DFT results

Formula	Space group	Case	Functional	Net magnetic moment [μB/atom]
FeTi2O5	Cmcm	(001) surface, 5.0 Å film	HLE16	0.50